First-principles data

We ran r2SCAN on a neutral vacancy on the nickel sublattice in Heusler Ni2TiIn and found that its change of the net moment by a vacancy is 0.00 μB.

We ran r2SCAN on a Pd3S(112) slab [Cmcm] and found that its surface energy is 1.02 J/m2.

We ran r2SCAN on Pb15Zr16TiO48 [P1] (remark: the magnetic order is undecided) and found that its net moment is 0.03 μB/atom.

When a neutral Se vacancy in In5As3Se3 [P31m] is calculated with r2SCAN, the change of the net moment by a vacancy is 0.00 μB.

We ran r2SCAN on Ti15SbS32 [R-3m] and found that its density is 3.23 g/cm³, its energy above competing phases is 25 meV/atom, its cohesive energy is 4.88 eV/atom and its states at Fermi level is 0.17 per eV per atom.

We ran r2SCAN+U+rVV10 on Cs3Fe2Cl9 [P-3m1] and found that its net moment is 0.00 μB/atom.

When gallium in an interstitial position in ZnIn4P4S [R3m] is calculated with r2SCAN, against HSE06's band edges, the defect's deepest level, from the nearer band edge is 0.27 eV.

When a Hf2CSe(0001) slab [P63/mmc] is calculated with r2SCAN+rVV10, the work function is 5.16 eV.

We ran G0W0 from r2SCAN on AgZnGaS3 [Cm] and found that its calculated band gap by G0W0 is 2.15 eV.

We ran r2SCAN on the (102) surface plane of polonium(IV) oxide (PoO2) [Pbca] and found that its surface energy is 0.57 J/m2.

We ran r2SCAN+rVV10 on MgBe2Se3 [Cmc21] and found that its density is 3.92 g/cm³, its energy above competing phases is 37 meV/atom and its cohesive energy is 4.03 eV/atom.

We ran HSE06, as a correction to r2SCAN+rVV10 on a beta-NaFeO2-type zinc germanium dinitride(010) slab (against: GaN) and found that its ionisation energy by HSE06 is 6.80 eV and its electron affinity by HSE06 is 3.50 eV.